Compound	Space group	Theory	Result
Hg3GeSeS4	P1	r²SCAN	maximum eigenvalue of the hole effective-mass tensor 1.74 m₀; density of states effective mass of holes mdh 1.49 m₀; energy separation to the next band at the valence band maximum 0.06 eV; closest approach in energy of the top valence band to the next lower band around the VBM 0.01 eV
Ba₂HgWO₆	R3̄, No. 148	r²SCAN	maximum eigenvalue of the hole effective-mass tensor 0.82 m₀; energy separation to the next band at the valence band maximum 0.03 eV; minimum energy separation to the next conduction band for states near the CBM 0.75 eV; closest approach in energy of the top valence band to the next lower band around the VBM 0.00 eV; magnitude of the exchange splitting of the conduction band edge 0.00 eV; splitting between the spin-up and spin-down valence band maxima 0.00 eV